Simulation summary

PBEsol predicts that Rb2GeSeTe in P2_1/m has a theoretical band gap of 0.80 eV.